Simulation summary

Task: estimate the EAM (force field) result for Pt2Co5Ni in Immm.
Answer: volume 11.8 Å³/atom

Q: What does PBE+D3(BJ) give for a neutral Se vacancy (site 1 of 4) in Sn3GeSe8 in C2/m (24-atom cell, from the pure elements)?
A: The formation energy is 1.35 eV.

Task: estimate the DFT-PBEsol result for CoNiAl2 in P4/mmm.
Answer: lattice constant a 2.833 Å, lattice constant c 5.766 Å, density 6.158 g/cm³, mean distance to the nearest neighbour 2.463 Å and shortest distance between two atoms 2.457 Å

Q: What does DFT-PBEsol give for a zinc atom occupying an aluminum lattice site (6-fold site) in andalusite (Al2SiO5) (on 1 of 8 sublattice sites)?
A: The substitution energy is 5.99 eV.

Q: What does r2SCAN+D3(BJ) give for a two-dimensional structure of yttrium trichloride in C2/m (layer count 2) (remark: doubtful)?
A: The hole mass (harmonic mean over directions) is 4.689 m_e.

Task: estimate the DFT (LDA) result for an antimony atom occupying a selenium lattice site in a sheet of ordered InSe0.5S0.5 (with 25% antimony).
Answer: calculated widest gap near the Fermi level 0.909 eV and calculated gap between filled and empty levels 0.000 eV

Task: estimate the rev-vdW-DF2 result for a two-dimensional structure of 2H-tungsten(IV) telluride in P63/mmc (layer count 4).
Answer: calculated smallest direct gap 1.030 eV

Task: estimate the DFT-PBEsol result for Ge substituting for Si (next to 2 Co and 2 Ni) in Co3NiSi8 in Cmmm (3.12% Ge).
Answer: lattice constant a 7.537 Å, lattice constant b 10.65 Å, lattice constant c 3.773 Å, mean distance from the doped site to its 4 nearest neighbours 2.345 Å and change in volume per atom 0.480 %

Q: What does DFT-PBEsol give for Ba3Zr2SnO9 in P-3m1?
A: The volume is 14.4 Å³/atom.

Q: What does DFT-PBEsol give for the (110) surface of Hf5C2N3 in I4/mmm (6.8 Å film)?
A: The work function is 2.74 eV.

Task: estimate the DFT-PBEsol result for molybdenum(IV) oxide(001) in Fd-3m (film 4.1 angstroms in thickness).
Answer: density of states within about 0.2 eV of the Fermi level 0.319 states/eV per atom

Q: What does DFT (LDA) give for the (001) surface of tetragonal WSi2 in I4/mmm (3.9 Å film) (remark: doubtful: it includes the strain energy of another functional's geometry)?
A: The surface energy is 2.71 J/m2.

Task: estimate the DFT-PBE result for orthorhombic zinc silicon nitride(100) (film 7.9 angstroms in thickness).
Answer: calculated smallest direct gap 2.207 eV

Task: estimate the rigid-ion Morse (force field) result for ordered Mg0.25Zn0.75O(010) in Amm2 (film 4.0 angstroms in thickness).
Answer: surface energy 3.05 J/m2

Q: What does PBE+D3(BJ) give for NbMoSe4 in Pmmn?
A: The formation energy is -0.76 eV/atom.

Task: estimate the DFT-r2SCAN result for zinc-blende mercury(II) selenide(110) (film 8.7 angstroms in thickness).
Answer: electron affinity 4.71 eV